Computed values

When Ba2Ga6PdRu (R-3m, rhombohedral) is calculated with DFT-r2SCAN, the mean Bader basin volume (Ba) is 27.7 Å³, the mean Bader basin volume (Ru) is 22.2 Å³, the mean Bader basin volume (Pd) is 24.1 Å³ and the mean Bader basin volume (Ga) is 20.3 Å³.